α-cristobalite SiO2(101) slab with 4.9 surface NH2 sites per nm², reaction N-H* + AlMe3 → N-AlMe2* + CH4 (first ligand exchange), 1.63 nm² supercell; rev-vdW-DF2//r2SCAN+rVV10 (remark: r2SCAN+rVV10 missed its lab check on barriers; the surface is metastable, as it has a lower form); E_a (from the adsorbed state): 1.17 eV; E(TS) − E(separated reactants): -0.24 eV; reverse barrier from the adsorbed products: 1.39 eV